First-principles data

Interstitial Au in alpha-Al2O3 in R-3c (charge 0, spin 1/2, about C1 symmetry, nucleus: O with 4 Al at 1.84 to 2.10 Å, 2.68 Å from the atom with the most spin) was studied in r²SCAN on HSE06 geometries (remark: this charge is never the stable one; in a test radical the isotropic part was over 25% off the all-electron value), where its ¹⁷O A_iso equals -46.1 MHz and its A_dip(¹⁷O) (A∥ = A_iso + 2A_dip) equals -3.86 MHz.